DFT results

We ran DFT (r2SCAN) on KCN5O2 (Cc) and found that its theoretical band gap is 3.11 eV.

When K4NiPdS4 (C2/m) (under biaxial strain of -3.6% in the (001) plane) is calculated with optB88-vdW, the theoretical band gap is 0.63 eV.

When Ti6C (P-31m) (using the Sc6C cell parameters) is calculated with HISS, the theoretical band gap is 0.00 eV.

When L21 MnCo2Al (under biaxial strain of +1.5% in the (001) plane) is calculated with PBEsol+SOC, the theoretical band gap is 0.00 eV.

When infinite-layer LaNiO2 is calculated with HISS, the theoretical band gap is 0.00 eV.

We ran GFN1-xTB (tight binding) on W2MoSe6 (P-6m2) (under 0.5 GPa) and found that its theoretical band gap is 1.15 eV.

When Bi3SbSe2Te4 (Pm) is calculated with evGW0@r²SCAN, the theoretical band gap is 0.54 eV.

We ran vdW-DF-cx on TiNiCl6 (P-31m) and found that its theoretical band gap is 0.88 eV.

When Li5BiO5 (C2/m) is calculated with DFT (r2SCAN), the theoretical band gap is 2.09 eV.

When wurtzite cadmium selenide (P6_3mc) (+2.25% shear, axes [11-20] and [0001]) is calculated with GAM, the theoretical band gap is 0.50 eV. As measured, unstrained CdSe (P63mc) has a band gap of 1.7 eV (bulk).

When KGeBiI6 (P312) is calculated with B1WC, the theoretical band gap is 3.13 eV.

We ran hybrid DFT (HSE06) on Hg7Se6Te (R3m) and found that its theoretical band gap is 0.00 eV.

We ran HISS on MnFe3C4 (Pmm2) (on the lattice of MnFe3B4) and found that its theoretical band gap is 0.00 eV.

We ran hybrid DFT (HSE06) on BaSr5O6 (C2/m) and found that its theoretical band gap is 4.44 eV.

We ran r²SCANh on terbium gallium garnet (Tb3Ga5O12) and found that its theoretical band gap is 2.52 eV.

When Cu2SnSb (Amm2) is calculated with DFT-PBEsol, the theoretical band gap is 0.00 eV.